Q: What does WC give for AuAg2MnS4 (I-42m) (remark: doubtful: it includes the strain energy of another functional's geometry)?
A: The E_mix (ref. MnAg3S4 and MnAu3S4, both I-42m) is -10.97 meV atom⁻¹.